We ran optB88-vdW//r2SCAN+rVV10 on the reaction Ru(dmbd)(CO)3 → C9H9O3Ru* + H* (by C-H scission; Ru(dmbd)(CO)3 = tricarbonyl(2,3-dimethylbutadiene)ruthenium) on pristine NiAl(110) (0.92 nm² cell) (remark: r2SCAN+rVV10 missed its lab check on barriers; other bonds change too; the adsorbed molecule has a nearly broken bond) and found that its E_a from the adsorbed state is 1.11 eV.
When the reaction O-H* + RuO4 → O-RuO3(OH)* on hydroxylated (0001) surface of hexagonal La₂O₃ with 10.0 OH groups per nm² (1.20 nm² cell) is calculated with r2SCAN+rVV10 (remark: this method missed its lab check on barriers; an electron probably moves on adsorption; its electronic state is in doubt; the slab has a lower form; the surface has many forms, and lower ones may exist), the E_a from the adsorbed state is 0.54 eV.
When the reaction butanal → butanal* (bound by its C and its O, with one of the surface's OH pulled off it and onto the C in the product's settled form) on amorphous Al₂O₃ with 7.2 OH per 100 Å² of surface (1.11 nm² cell) is calculated with rev-vdW-DF2//r2SCAN+rVV10 (remark: r2SCAN+rVV10 missed its lab check on barriers; includes a surface proton's move; one patch of a glass that a learned potential made; the slab has a lower form), the E_a from the adsorbed state is 1.38 eV.
When the reaction Mo(NMe2)2(NMe2·H)* + H2 → MoH(NMe2)(NMe2·H)* + HNMe2 on amorphous Ta2O5 with 4.7 OH per nm², carrying the product of O-H* + Mo(NMe2)4 → O-Mo(NMe2)3* + HNMe2 (with further changes of bonds) (1.27 nm² cell) is calculated with r2SCAN+rVV10 (remark: not checked against measurements; one patch of a glass that a learned potential made; the precursor's own reaction is doubtful; the slab has a lower form), the E_a from the adsorbed state is 1.01 eV, the E_TS relative to the separated reactants is 0.87 eV, the ΔE_rxn (separated reactants → adsorbed products) is -0.05 eV, the reaction energy from the separated reactants to the separated products is 0.74 eV and the energy of desorption of the volatile product is 0.79 eV.
When the reaction C2H5O* → C2H4O + H* at a full inhibitor layer of ethanol (bound by EtOH → C2H5O* + ½ H2; 5.9 per nm²) on bare Mo(110) (1.54 nm² cell) is calculated with RPBE//r2SCAN+rVV10 (remark: r2SCAN+rVV10 missed its lab check on layers' densities and losses; the initial surface has a lower form), the energy barrier to reaction is 0.66 eV, the reaction energy to the adsorbed products is -0.02 eV and the ΔE_rxn (separated products) is -0.13 eV.
We ran rev-vdW-DF2//r2SCAN+rVV10 on the reaction O-H* + HfCl4 → O-HfCl3* + HCl on aminated monoclinic HfO2(001), with 3.8 bridging NH2 and 3.8 bridging OH per nm² (1.06 nm² cell) (remark: r2SCAN+rVV10 missed its lab check on barriers; the slab has a lower form) and found that its E_a from the adsorbed state is 1.11 eV and its E_TS relative to the separated reactants is -0.84 eV.
We ran r2SCAN+rVV10 on the reaction O-H* + HfCp(NMe2)3 → O-Hf(C5H5)(NMe2)2* + HNMe2 (HfCp(NMe2)3 = (cyclopentadienyl)tris(dimethylamido)hafnium) on alpha-cristobalite SiO₂(101) with 4.9 surface hydroxyls per nm² present as single silanols (1.63 nm² cell) (remark: this method missed its lab check on barriers; a lower path may exist) and found that its E_a from the adsorbed state is 0.11 eV and its E_TS relative to the separated reactants is -1.04 eV.
We ran HSE06-D3(BJ)//r2SCAN+rVV10 on the reaction MoO2(acac)* + H2 → MoHO2* + Hacac on amorphous TiO₂ with 4.1 OH per nm² after the reaction O-H* + MoO₂(acac)2 → O-MoO₂(acac)* + Hacac (1.46 nm² cell) (remark: not checked against measurements; a higher saddle may lie on the way; one patch of a glass that a learned potential made; the precursor's own reaction is doubtful) and found that its E_a from the adsorbed state is 1.55 eV and its E_TS relative to the separated reactants is 1.40 eV.
When the reaction C2F3O2* → CF3* + CO2 at a full inhibitor layer of CF3COOH (bound by CF3COOH → C2O2F3* + ½ H2; 5.6 per nm²) on pristine TiN(100) (1.78 nm² cell) is calculated with rev-vdW-DF2//r2SCAN+rVV10 (remark: r2SCAN+rVV10 missed its lab check on layers' densities and losses; a higher saddle may lie on the way), the energy barrier to reaction is 2.97 eV.
When the reaction C2F3O2* + H2O → CF3COOH + OH* at a full inhibitor layer of CF3COOH (bound by CF3COOH → C2O2F3* + ½ H2; 6.3 per nm²) on bare ruthenium(0001) (1.57 nm² cell) is calculated with RPBE//r2SCAN+rVV10 (remark: r2SCAN+rVV10 missed its lab check on layers' densities and losses), the E_a from the adsorbed state is 1.14 eV, the E_TS relative to the separated reactants is 1.13 eV, the ΔE_rxn (separated reactants → adsorbed products) is 0.97 eV, the reaction energy from the separated reactants to the separated products is -2.31 eV and the energy of desorption of the volatile product is -3.28 eV.
When the reaction Ru(PhEt)(Et-chd·H)* + H2 → RuH(PhEt)(Et-chd·H)* + H* (with that H on an atom that held the fragment) on β-Si3N4(0001) with 6.0 OH and 6.0 NH per nm², carrying the product of O-H* + Ru(PhEt)(Et-chd) → O-Ru(PhEt)(Et-chd·H)* (1.50 nm² cell) is calculated with HSE06-D3(BJ)//r2SCAN+rVV10 (remark: not checked against measurements; a lower path may exist; the slab has a lower form), the E_a from the adsorbed state is 0.84 eV and the E_TS relative to the separated reactants is 0.73 eV.
We ran HSE06-D3(BJ)//r2SCAN+rVV10 on the reaction N-H* + Hf(MeCp)2Me(OMe) → N-Hf(MeCp)2(OMe)* + CH4 (Hf(MeCp)2Me(OMe) = methoxo(methyl)bis(methylcyclopentadienyl)hafnium) on 2×1 reconstruction of Si(100) with one NH₂ and one H coadsorbed on each dimer and NH₂ at the same end of every dimer in a row (1.18 nm² cell) (remark: r2SCAN+rVV10 missed its lab check on barriers; crowded by its periodic images) and found that its E_a from the adsorbed state is 1.12 eV.